## Ti2MoAl intermetallic [P4/mmm]
rev-vdW-DF2 results
density of electronic states g(E) within roughly 0.2 eV on either side of the Fermi level: 0.680 states/eV per atom
average vF: 3.464 10⁵ m/s

## SrAuCuGe2 [I-4m2], (100) surface, 4.3 Å film
r²SCAN+SOC results
density of electronic states g(E) within roughly 0.2 eV on either side of the Fermi level: 0.561 states/eV per atom

## BaSr8Ca4 [I4/m], (100) surface, 22.1 Å film
SOGGA results
density of electronic states g(E) within roughly 0.2 eV on either side of the Fermi level: 1.376 states/eV per atom

## ScZrCu4Ga2 intermetallic [P-6m2], (11-20) surface plane, d_slab = 6.2 Å
DFT-r2SCAN results
density of electronic states g(E) within roughly 0.2 eV on either side of the Fermi level: 0.621 states/eV per atom

## manganese gallium germanide MnGaGe [I4/mmm], (001) surface plane, d_slab = 5.7 Å
rVV10+SOC results
density of electronic states g(E) within roughly 0.2 eV on either side of the Fermi level: 0.812 states/eV per atom
maximum site-projected spin moment: 2.054 Bohr magnetons
maximum absolute site-resolved orbital moment m_orb: 0.014 Bohr magnetons

## Zr4SnC2Se [P-6m2], (11-20) surface, 6.8 Å film
DFT-HSE06 results
density of electronic states g(E) within roughly 0.2 eV on either side of the Fermi level: 0.417 states/eV per atom

## CrAl3 intermetallic [P6_3/mmc], (0001) surface plane, d_slab = 4.5 Å
WC results
density of electronic states g(E) within roughly 0.2 eV on either side of the Fermi level: 0.730 states/eV per atom
spin polarisation near the Fermi level: -1.07 %
maximum site-projected spin moment: 2.563 Bohr magnetons

## ZrMnPt2 intermetallic [I-4m2], (100) surface plane, d_slab = 7.8 Å
DFT-PBEsol results
density of electronic states g(E) within roughly 0.2 eV on either side of the Fermi level: 0.882 states/eV per atom
spin polarisation near the Fermi level: -19.62 %
maximum site-projected spin moment: 3.892 Bohr magnetons

## La5PSe4(001) surface [I4/mmm], d_slab = 15.0 Å
DFT-PBEsol results
density of electronic states g(E) within roughly 0.2 eV on either side of the Fermi level: 0.499 states/eV per atom

## yttrium tin selenide Y5SnSe4 [I4/m], (100) surface plane, d_slab = 4.6 Å
HISS results
remark: doubtful
density of electronic states g(E) within roughly 0.2 eV on either side of the Fermi level: 0.289 states/eV per atom

## AuCuIn intermetallic [I4/mmm], (001) surface plane, d_slab = 13.6 Å
DFT-HSE06 results
density of electronic states g(E) within roughly 0.2 eV on either side of the Fermi level: 0.279 states/eV per atom

## Co6Pd [I4/mmm], (100) surface, 5.1 Å film
r²SCAN+rVV10 results
remark: doubtful: the cells may differ in a second way, such as a distortion that only some of them made, so their differences needn't come from the stated change
density of electronic states g(E) within roughly 0.2 eV on either side of the Fermi level: 0.829 states/eV per atom
spin polarisation near the Fermi level: -62.36 %